Computed values

Formula, Symmetry, Functional, Result
rhombohedral Mg-Pd-In compound Mg3Pd3In, #166, DFT (r2SCAN), mean atomic volume 18 A^3/atom
cubic Rh-Ga-Al compound Rh2GaAl, #225, DFT (r2SCAN), volume-normalised absorption cross-section of a small spherical particle in water over 400–700 nm 16 μm²/μm³; volume-normalised absorption cross-section of a small spherical particle in water over 700–1350 nm 7.6 μm²/μm³
rhombohedral potassium thallium lanthanum bromide (K2TlLaBr6), #146, hybrid DFT (HSE06), calculated band-gap energy 4.8 eV
monoclinic La3PN, #11, r2SCAN+rVV10, "lanthanum 5d occupation number per atom 1.8; lanthanum 5d band centre (filled states only, Fermi level at zero) -2.03 eV; lanthanum 4f occupation number per atom 0.2; lanthanum 4f band centre (filled states only, Fermi level at zero) -2.14 eV; phosphorus 3p occupation number per atom 3.7; phosphorus 3p band centre (filled states only, Fermi level at zero) -2.50 eV"
La2Pd3Ga5, Ibam, DFT (r2SCAN), density of electronic states at ε_F 0.56 per eV per atom
tetragonal zirconium titanium selenide (ZrTiSe), #129, DFT (r2SCAN), "plasma frequency ω_p 2.46 eV; square root of the mean-square Fermi velocity 3.00 ×10⁵ m/s; product of resistivity and mean free path 28.5 ×10⁻¹⁶ Ω m²; ω_p,min 1.53 eV; max. plasma freq. 2.81 eV; ρλ product along the best axis 21.7 ×10⁻¹⁶ Ω m²"
cubic yttrium magnesium antimonide (Y6Mg23Sb), #225, DFT (r2SCAN), ε_2 at 0.5 eV excluding the intraband (Drude) term 96; ε_2 at 0.75 eV excluding the intraband (Drude) term 79; ε_2 at 1 eV excluding the intraband (Drude) term 51; ε_2 at 1.25 eV excluding the intraband (Drude) term 40; ε_2 at 1.5 eV excluding the intraband (Drude) term 22; ε_2 at 2 eV excluding the intraband (Drude) term 21
hexagonal Ti-Mo-Bi compound Ti6MoBi2, #189, DFT (r2SCAN), "titanium 3d occupation number per atom 2.9; titanium 3d band centre (filled states only, Fermi level at zero) -1.52 eV; molybdenum 4d occupation number per atom 5.5; molybdenum 4d band centre (filled states only, Fermi level at zero) -2.35 eV; bismuth 6s occupation number per atom 1.6; bismuth 6s band centre (filled states only, Fermi level at zero) -11.98 eV"
tetragonal NaIF4, #140, DFT (r2SCAN), electron density-of-states effective mass 1.2 m_e; 300 K effective density of conduction-band states N_C 3.3e+19 cm⁻³; ΔE to next CB 0.11 eV; effective mass of holes 22 m_e; hole DOS effective mass 26 m_e; hole effective density of states (Nv) at room temperature 3.3e+21 cm⁻³
spinel Yb2MnSe4, -, hybrid DFT (HSE06), calculated direct gap E_g^dir 1.20 eV
orthorhombic C12H8N2O4S3, #18, r2SCAN+rVV10, electric field gradient (EFG) V_zz at nitrogen nuclei -2.31 ×10²¹ V/m²; η_Q(N) 0.32; magnitude of C_Q(N) 1.14 MHz; highest N NQR frequency 0.949 MHz
triclinic Ca-La-Co compound CaLa4Co2, #2, DFT (r2SCAN), magnitude of C_Q(Co) 109 MHz; highest Co NQR frequency 23.3 MHz
monoclinic rubidium potassium thallium chloride (RbK2Tl3Cl6), #12, r2SCAN+rVV10 shifted to the HSE06 gap, photon energy hν at the 1 per micron onset of direct absorption 4.76 eV; calculated absorption onset relative to the band gap 0.16 eV; photon energy hν at the 10 per micron onset of direct absorption 5.26 eV; coefficient of direct absorption for 589 nm light 0.00 per μm; limiting efficiency of a 0.5-micrometre-thick solar cell based on the direct absorption spectrum 0.0 %
rhombohedral BaCdPH, #166, r2SCAN shifted to the HSE06 gap, calculated absorption onset relative to the band gap 0.57 eV; photon energy hν at the 10 per micron onset of direct absorption 2.39 eV; coefficient of direct absorption for 589 nm light 2.1 per μm; limiting efficiency of a 0.5-micrometre-thick solar cell based on the direct absorption spectrum 14.9 %
CeGdSe4S2, Amm2, r2SCAN+rVV10, site-projected magnetic moment of Ce 0.70 μ_B; site-projected magnetic moment of Gd 6.99 μ_B
Ge3BrCl5, C2/m, r2SCAN+rVV10, VBM-referenced center of mass of the occupied Cl 3p partial DOS -3.06 eV
monoclinic calcium gold silicide (Ca3Au7Si4), #12, DFT (r2SCAN), ε_2 at 0.5 eV excluding the intraband (Drude) term 50; ε_2 at 0.75 eV excluding the intraband (Drude) term 32; ε_2 at 1 eV excluding the intraband (Drude) term 27; ε_2 at 1.25 eV excluding the intraband (Drude) term 23; ε_2 at 1.5 eV excluding the intraband (Drude) term 18; ε_2 at 2 eV excluding the intraband (Drude) term 19
orthorhombic Sc-Zr-Ag compound ScZrAg, #63, DFT (r2SCAN), average atomic basin volume of scandium from Bader analysis 12.9 Å³; average atomic basin volume of zirconium from Bader analysis 24.2 Å³; average atomic basin volume of silver from Bader analysis 26.2 Å³
rhombohedral lithium erbium thulium sulfide (Li4Er3TmS8), #166, r2SCAN shifted to the HSE06 gap, ordinary refractive index at 589 nm 2.47; refractive index n_c at 589 nm 2.35
hexagonal yttrium silver gallium germanide (Y3AgGa3Ge2), #189, DFT (r2SCAN), interband ε_2 averaged over 800–2500 nm 39
Hf6FeAl2, P-62m, DFT (r2SCAN), average atomic basin volume of hafnium from Bader analysis 18.1 Å³; average atomic basin volume of iron from Bader analysis 20.6 Å³; average atomic basin volume of aluminum from Bader analysis 23.1 Å³
C4H7Al3FN2O12P3, P-1, r2SCAN+rVV10, single-crystal elastic constant C44 13.1 GPa; single-crystal elastic constant C55 16.8 GPa; single-crystal elastic constant C66 18.8 GPa; single-crystal elastic constant C14 5.2 GPa; single-crystal elastic constant C15 8.4 GPa; single-crystal elastic constant C16 -7.5 GPa
orthorhombic Ca-Ni-Zn compound CaNiZn, #62, DFT (r2SCAN), real dielectric function ε_1(633 nm) -11; imaginary dielectric function ε_2(633 nm) 19
ThCr2Si2-type TlCo2S2, #139, DFT (r2SCAN), reflectivity for light of wavelength 450 nm 30 %; reflectivity for light of wavelength 550 nm 43 %; reflectivity for light of wavelength 633 nm 40 %; reflectivity for light of wavelength 650 nm 38 %